DFT results

[r2SCAN+rVV10 on rescaled rev-vdW-DF2 geometries] Cl substituting for one Ti atom at a depth of 4.2 Å in Al-terminated γ-TiAl(110), 4-atom cell indexing (remark: the same calculation in rev-vdW-DF2 missed its lab check on pure metals; the slab may have a lower magnetic state): substitution energy (Cl taken from gaseous HCl minus ½ H2, Ti returned to solid Ti) = 2.43 eV
[BEEF-vdW on rescaled rev-vdW-DF2 geometries] O_Si in IrSi(011) (Si termination, depth 4.5 Å), axes chosen so that b < a < c (remark: the same calculation in rev-vdW-DF2 missed its lab check on pure metals): substitution energy (O taken from gaseous H2O minus H2, Si returned to solid Si) = 4.77 eV
[RPBE on rescaled rev-vdW-DF2 geometries] Pt in place of one Co atom 4.1 Å below the Al/Co-terminated CoAl(110) surface (remark: the same calculation in rev-vdW-DF2 missed its lab check on pure metals): substitution energy (Pt taken from solid Pt, Co returned to ferromagnetic solid Co) = -0.62 eV
[RPBE on rescaled rev-vdW-DF2 geometries] one boron atom incorporated on the scandium sublattice of Al3Sc at 2.6 Å below the Al/Sc-terminated (111) face, B displaced from the lattice site after relaxation (remark: the same calculation in rev-vdW-DF2 missed its lab check on pure metals): substitution energy (B taken from gaseous BH3 minus 3/2 H2, Sc returned to solid Sc) = 2.46 eV, segregation energy (from the like site 4.9 Å deep, negative if this site is favored) = -0.41 eV